DFT results

[r²SCAN+rVV10] hexagonal BiSbNi2 [P-6m2, #187] (remark: doubtful: it includes the strain energy of another functional's geometry): E_mix (ref. BiNi and SbNi, both P63/mmc) = 9.609 meV/atom